compound & system & functional & remark & result \\
\hline
InGaZnO₄ with an amorphous structure & In atom (neighbours O at 2.09, 2.11, 2.12, 2.13 and 2.15 Å; nearest metal Ga at 2.93 Å; 2.5 Å from the defect) at an O vacancy (charge +1; the missing O was bonded to 1 In, 1 Ga and 2 Zn; nearest metals Ga at 1.9 Å, Zn at 2.0 Å, In at 2.5 Å, Zn at 2.6 Å and Zn at 3.3 Å) & HSE06 on r2SCAN geometries & a learned potential made the glass; it may ionize in a larger cell; this form is never the stable one in HSE06 & atomic s spin population ρ_s in the PAW sphere 0.008 electrons; atomic p spin population (PAW sphere) 0.004 electrons; on-site d spin population (PAW sphere) 0.002 electrons \\
α-cristobalite SiO2(101) with 4.9 single silanols per nm² & surface O atom (bonded to H and Si, and to Al of the adsorbate; 0.1 Å below the adsorbate-free surface's top heavy atom) beside the adsorbed product of the step O-AlMe(OiPr)* + H → O-AlMe(OCMe2)* + H2 (earlier: AlMe2(OiPr) monomer binds at O-H and loses Me as CH4), coverage 0.61 per nm² & r2SCAN ΔSCF on r2SCAN+rVV10 geometries & its lab check passed, but had no case like this; the product may have lower forms & O 1s binding energy (referenced to the vacuum level of the adsorbate-free surface, calibrated to one measured line) 540.01 eV; O 1s core-level shift with respect to the substrate line 2.04 eV; O 1s BE shift from the substrate line (initial-state part only) 1.73 eV; final-state term of ΔE_B(O 1s) relative to the substrate peak 0.31 eV \\
pristine Ru(0001) & reaction [C2H5O]* + RuCp2 → C5H5* + [C2H5O]Ru(C5H5) (RuCp2 = bis(cyclopentadienyl)ruthenium) at a full inhibitor layer of ethanol (bound by EtOH → C2H5O* + ½ H2; 5.7 per nm²), less one molecule per cell,, simulation cell cross-section 1.57 nm² & optB88-vdW//r2SCAN+rVV10 & not checked against measurements; the separated products may be too high & ΔE_rxn (separated reactants → separated products) 1.44 eV \\
pristine (1̄11) facet of m-HfO₂ & F atom (bonded to W, and to Hf of the surface; one of 2 alike) of intact adsorbed WF6, 0.76 nm⁻² coverage & HSE06 ΔSCF on r2SCAN+rVV10 geometries & not checked against measurements; at best metastable, as a reacted form is lower & F 1s CLS vs. W-bonded F in gas-phase WF₆ -3.23 eV \\